DFT results

r2SCAN meta-GGA run on SrCu4F12 (Im-3) finished: max. atomic-sphere spin moment m_s = 0.94 μ_B, average spin splitting in the highest 1 eV of occupied states = 0.009 eV, average spin splitting in the lowest 1 eV of unoccupied states = 0.017 eV, highest degree of spin polarisation of an electric current = 11 %, altermagnetic stabilisation energy, min E_other − min E_AM = 5.5 meV per magnetic atom
r2SCAN meta-GGA run on Al₃Ba₁₀Ge₇ (P6₃/mcm) finished: elastic constant C11 = 62.0 GPa, elastic constant C12 = 22.1 GPa, elastic constant C13 = 14.9 GPa, elastic constant C33 = 56.5 GPa, elastic constant C44 = 15.2 GPa
r2SCAN meta-GGA run on GeRhZr (Pnma) finished: mean Bader effective charge Q_B of Zr = 1.62 e, mean Bader effective charge Q_B of Rh = -0.98 e, mean Bader effective charge Q_B of Ge = -0.63 e
r2SCAN+rVV10 run on C₁₆H₁₅BrN₂OS₂ (P1̄) finished: per-atom electron population of the occupied N(2p) states = 3.2, DOS-weighted average of E − E_VBM over occupied N 2p states = -5.57 eV, per-atom electron population of the occupied S(3p) states = 4.0, DOS-weighted average of E − E_VBM over occupied S 3p states = -2.16 eV, per-atom electron population of the occupied Br(4p) states = 5.0, DOS-weighted average of E − E_VBM over occupied Br 4p states = -2.82 eV